According to HSE06, a configurationally random alloy of Ca2GaAlO5 (Ima2, #46) has a theoretical band gap Eg of 4.66 eV. According to HSE06, a random alloy of Ca4Bi0.467P1.533O (I4/mmm) has a theoretical band gap Eg of 1.79 eV. At the HSE06 level, a configurationally random alloy of InPAs (75.6% As) (F-43m, #216) shows a theoretical band gap Eg of 0.66 eV. At the r2SCAN level, NdPd2O4 (I4_1/a, #88) (remark: 4f levels left out) shows a theoretical band gap Eg of 0.00 eV. At the HSE06 level, a configurationally random alloy of Ni0.75Mg0.25WO4 (P2/c, #13) shows a theoretical band gap Eg of 4.14 eV. According to HSE06, a configurationally random alloy of Zr2.25Rh0.75N4 (Pnma, #62) has a theoretical band gap Eg of 0.91 eV. At the HSE06 level, a configurationally random alloy of Hg0.867Ge0.133Te (F-43m, #216) (remark: The cell didn't keep the structure that is given, since its atoms lie 0.42 Å (rms) from their sites and it was strained by 5%, so its values are those of a distorted form) shows a theoretical band gap Eg of 0.54 eV. At the HSE06 level, a configurationally random alloy of Ti1.5V2.5O7 (P1, #1) shows a theoretical band gap Eg of 1.60 eV.